| Crystal | System | Method | Remark | d<sub>avg</sub> of the bonds involved in the stretching mode [Å] |
|---|---|---|---|---|
| hydroxylated (101) face of α-cristobalite SiO<sub>2</sub> with 4.9 OH nm⁻² present as single silanols | band of the antisymmetric C-H stretch of CH2 bonded to two C (one mode per cell) at the reacting site before the step O-Ru(EtCp)* + N2H4 → O-Ru(NHNH2)* + EtCpH (earlier: Ru(EtCp)(dmpd) binds at O-H and loses dmpd as Hdmpd; dmpd = 2,4-dimethylpentadienyl), simulation cell of 1.6 nm² | PBEsol | another conformer than in r2SCAN+rVV10 | 1.107 |